ML MoS2, one impact of a neutral 25 eV Ar atom, incident along the normal, on a line that passes 0.98 Å from S at the top and 1.12 Å from Mo 1.6 Å below the top, slab at 0 K, depths below the host's highest atom, negative above it by r2SCAN molecular dynamics (remark: one trajectory, not a mean) => substrate kinetic energy Ek at 703.7 fs 6.08 eV
Si(100)-(2×1), with one H on each dimer atom, one impact of a neutral 25 eV He atom, incident along the normal, on a line that passes 1.92 Å from Si 1.2 Å below the top and 0.14 Å from Si 2.5 Å below the top, slab at 0 K, depths below the host's highest atom, negative above it by r2SCAN molecular dynamics (remark: the pseudopotentials make the closest collision's repulsion too low; one trajectory, not a mean) => substrate kinetic energy Ek at 0.4 fs 0.00 eV, substrate kinetic energy Ek at 2.2 fs 0.00 eV, substrate kinetic energy Ek at 4.1 fs 0.00 eV, substrate kinetic energy Ek at 6 fs 0.00 eV, substrate kinetic energy Ek at 7.9 fs 0.00 eV, substrate kinetic energy Ek at 9.9 fs 0.02 eV
adsorbate-free Mo(110), one impact of a neutral 25 eV Cl atom, normal impact, in-plane distance from the aim point 0.87 Å for outermost-layer Mo and 0.84 Å for Mo at depth 2.1 Å, sample at 0 K, depths referenced to the topmost host atom, negative outward by r2SCAN molecular dynamics (remark: one trajectory, not a mean) => substrate kinetic energy Ek at 32.2 fs 11.20 eV, substrate kinetic energy Ek at 42.2 fs 11.78 eV, substrate kinetic energy Ek at 51 fs 11.14 eV, substrate kinetic energy Ek at 59.6 fs 10.52 eV, substrate kinetic energy Ek at 68.5 fs 8.41 eV, substrate kinetic energy Ek at 113.3 fs 4.36 eV
adsorbate-free W(100), one impact of a neutral 25 eV He atom, normally incident, aimed 1.87 Å from one top-layer W atom and 1.94 Å from another, substrate temperature 0 K, depths relative to the highest substrate atom, negative above it by r2SCAN molecular dynamics (remark: one trajectory, not a mean) => substrate kinetic energy Ek at 0.4 fs 0.00 eV, substrate kinetic energy Ek at 2.3 fs 0.00 eV, substrate kinetic energy Ek at 4.1 fs 0.00 eV, substrate kinetic energy Ek at 6.1 fs 0.00 eV, substrate kinetic energy Ek at 8 fs 0.00 eV, substrate kinetic energy Ek at 10.2 fs 0.03 eV
bare Pt(111), one impact of a neutral 4 eV Xe atom, incident at 45° from the normal, on a line that passes 0.92 Å from Pt at the top and 1.05 Å from Pt at the top, slab at 0 K, depths below the host's highest atom, negative above it by r2SCAN molecular dynamics (remark: one trajectory, not a mean) => substrate kinetic energy Ek at 154.1 fs 0.55 eV, substrate kinetic energy Ek at 178.1 fs 1.13 eV, substrate kinetic energy Ek at 214.1 fs 0.63 eV, substrate kinetic energy Ek at 250.1 fs 0.64 eV, substrate kinetic energy Ek at 322.1 fs 0.88 eV, substrate kinetic energy Ek at 358.1 fs 0.96 eV
fluorinated monoclinic HfO2(-111) at a coverage of 18.3 F nm⁻², one impact of a neutral 35 eV Ar atom, incident along the normal, aimed at a point 0.1 Å from the highest Hf atom, on a line that passes 0.54 Å from F 1.8 Å above the top and 0.10 Å from Hf at the top, slab at 0 K, depths below the host's highest atom, negative above it by r2SCAN molecular dynamics (remark: one trajectory, not a mean) => substrate kinetic energy Ek at 36 fs 15.24 eV, substrate kinetic energy Ek at 49.5 fs 18.82 eV, substrate kinetic energy Ek at 78.9 fs 12.88 eV, substrate kinetic energy Ek at 106.6 fs 9.40 eV, substrate kinetic energy Ek at 146.3 fs 8.88 eV, substrate kinetic energy Ek at 172.2 fs 9.61 eV
amorphous SiO2 with 1.4 free OH groups per nm², one impact of a neutral 50 eV Ar atom, incident at 30° from the normal, on a line that passes 1.84 Å from O 1.0 Å below the top and 1.53 Å from O 2.8 Å below the top, slab at 0 K, depths below the host's highest atom, negative above it by r2SCAN molecular dynamics (remark: one trajectory, not a mean; a learned potential made the glass) => substrate kinetic energy Ek at 130.6 fs 10.42 eV, substrate kinetic energy Ek at 171.1 fs 6.42 eV
adsorbate-free Cu(111), one impact of a neutral 25 eV F atom, normal incidence, aimed 0.1 Å from the topmost Cu atom, impact parameters 0.10 Å to top-layer Cu and 1.36 Å to Cu lying 2.1 Å below the top, slab temperature 0 K, depth measured from the topmost host atom (negative above it) by r2SCAN molecular dynamics (remark: the pseudopotentials make the closest collision's repulsion too low; one trajectory, not a mean) => substrate kinetic energy Ek at 0.5 fs 0.00 eV, substrate kinetic energy Ek at 4.3 fs 0.00 eV, substrate kinetic energy Ek at 8 fs 0.00 eV, substrate kinetic energy Ek at 12.5 fs 5.87 eV, substrate kinetic energy Ek at 15 fs 15.98 eV, substrate kinetic energy Ek at 21.7 fs 16.48 eV
graphite(0001) surface, one impact of a neutral 5 eV Ar atom, target at 0 K, bombarded at 45° to the normal, line of incidence 1.47 and 0.92 Å from two C atoms in the top surface plane, depth zero at the highest host atom, negative on the vacuum side by r2SCAN molecular dynamics (remark: the total energy wasn't well conserved; one trajectory, not a mean) => substrate kinetic energy Ek at 80.6 fs 0.94 eV, substrate kinetic energy Ek at 98.8 fs 1.03 eV, substrate kinetic energy Ek at 117 fs 0.96 eV, substrate kinetic energy Ek at 135.2 fs 0.65 eV, substrate kinetic energy Ek at 153.3 fs 1.17 eV, substrate kinetic energy Ek at 194.9 fs 1.59 eV
adsorbate-free Ru(0001), one impact of a neutral 5 eV H atom, normal incidence, aimed 0.1 Å from the topmost Ru atom, impact parameters 0.10 Å to top-layer Ru and 1.48 Å to Ru lying 2.0 Å below the top, slab temperature 0 K, depth measured from the topmost host atom (negative above it) by r2SCAN molecular dynamics (remark: one trajectory, not a mean; leaves out the loss to the electrons, which may be larger) => substrate kinetic energy Ek at 10.3 fs 0.20 eV, substrate kinetic energy Ek at 55.9 fs 0.06 eV